Calculated properties

CuAu7 (space group Fm-3m), substitutional nickel on the gold site (next to 12 Au), doped with 3.57% nickel by optB88-vdW -> DOS within ~0.4 eV of E_F 0.355 states/eV per atom
InGaSe2 (space group P3m1), sheet, 2 layers by PBE+D3(BJ) -> cleaving energy 0.33 J m-2
BaSrTiSnO6 (space group Pmmm) by rigid-ion Morse (force field) -> incompressibility 160 GPa
CuZnSe2 (space group R3m), (11-20) surface, slab thickness = 7.8 Å by PET-OMAD-S (machine-learned potential) -> surface energy σ 0.44 J m-2
Mo2Fe, (001) slab, roughly 13 Å in thickness, a {110} face of the cubic parent, outermost molybdenum substituted with tungsten by DFT (PBE) -> net magnetic moment μ 0.68 μB/atom
guanajuatite (bismuth triselenide), (100) surface, slab thickness = 11.7 Å by optB86b-vdW -> electron affinity 4.55 eV
Al4PAs3 (space group Cm), (010) surface, slab thickness = 7.9 Å by PBE0@PBE -> ionization potential 6.35 eV
In3GaSe3S (space group Cm), sheet, 2 layers by PBE+D3(BJ) (remark: doubtful) -> ionization potential 5.50 eV
FeSi-type RuSi (space group P213), Ge substituting for Si, 1 in 16 by DFT (PBE) -> cell length a 4.744 angstrom, ⟨d⟩ from the doped site to its 13 NNs 2.756 angstrom, relative change in mean atomic volume 0.628 %
Ga2Al2AsP3 (space group Fmm2) by PET-MAD-S 1.6 (machine-learned potential) -> E_form -0.60 eV per atom
CuPt-ordered In2PAs, (11-20) surface, slab thickness = 6.3 Å by PET-MAD-S 1.6+D3(BJ) (machine-learned potential) -> surface energy σ 0.82 J m-2
NaLiCu2Hf4Se10 (space group Amm2) by DFT (PBE) (remark: doubtful: the cell and its end members may not have kept one structure) -> mixing energy relative to NaCuHf2Se5 and LiCuHf2Se5 in the Cmcm structure 0.494 meV per atom
tantalum mononitride (space group P-62m), (10-10) surface, slab thickness = 16.3 Å by DFT (LDA) -> work function φ 4.62 eV [measured: TaN (phase not stated): work function 4.3 eV (film, approximate, gate metal)]
Al5P2As3 (space group R3m), (11-20) surface, slab thickness = 7.9 Å by DFT (PBEsol) -> calculated band gap 1.11 eV
magnesium metagermanate (space group C2/m) by MACE-MPA-0 (machine-learned potential) -> maximum zone-centre phonon frequency ω_max of the modelled cell 768.6 1/cm
Si2CGe (space group P3m1), (11-20) surface, slab thickness = 5.1 Å by DFT (PBE) -> DOS within ~0.2 eV of E_F 0.449 states/eV per atom
Sc2AlN3 (space group Cmc21), (100) surface, slab thickness = 5.3 Å by DFT (PBE) -> ionization potential 2.47 eV
GaAlB2N4 (space group P3m1), (11-20) surface, slab thickness = 5.8 Å by DFT (PBE) -> surface energy σ 0.23 J m-2
stishovite (silicon dioxide), (100) surface, slab thickness = 8.5 Å by DFT (LDA) -> electron affinity 4.22 eV [measured: SiO2 (amorphous): electron affinity 0.9 eV (298 K)]
γ-Ge3N4 (space group Fd-3m), In substituting for Ge (4-fold site), 16.7% In by DFT (PBEsol) -> cell length a 8.420 angstrom, ⟨d⟩ from the doped site to its 4 NNs 2.049 angstrom, relative change in mean atomic volume 7.112 %
SrAg4AsSb (space group R3m), substitutional silicon on the arsenic site, substituted fraction x = 1/4 by DFT (LDA) -> DOS within ~0.4 eV of E_F 0.187 states/eV per atom
ZB indium(III) arsenide, substitutional silicon on the arsenic site, substituted fraction x = 1/16 by DFT (PBE) -> cell length a 6.167 angstrom, ⟨d⟩ from the doped site to its 4 NNs 2.594 angstrom, relative change in mean atomic volume -0.297 %
ZrPtGe2 (space group Pmn21), (100) surface, 8.1 Å film by DFT (LDA) (remark: doubtful: it includes the strain energy of another functional's geometry) -> surface energy σ 1.58 J m-2
LaYNb2O8 (space group C2), substitutional molybdenum on the niobium site (site 1 of 2), substituted fraction x = 1/4 by DFT (PBEsol) -> cell length a 7.055 angstrom, unit-cell edge length b 11.17 angstrom, lattice constant c 5.086 angstrom, ⟨d⟩ from the doped site to its 4 NNs 1.876 angstrom, relative change in mean atomic volume -0.301 %